Simulation summary

BaPtSb (P-6m2) / r2SCAN meta-GGA / heat of formation -1.09 eV/atom
La₃Mo₂N₆ (I4/mmm) / r2SCAN meta-GGA / D_calc 7.19 g/cc / formation energy with respect to competing phases 53 meV/atom / cohesive energy of the solid 5.96 eV/atom / DOS at the Fermi level 0.38 per eV per atom
AsBr₂GaH₂ (C222₁) / r2SCAN meta-GGA / D_calc 3.30 g/cc / formation energy with respect to competing phases 16 meV/atom / cohesive energy of the solid 2.63 eV/atom
Al₂O₇Pb₄ (P3̄m1) / HSE06 hybrid DFT / V/N 16.0 Å³ per atom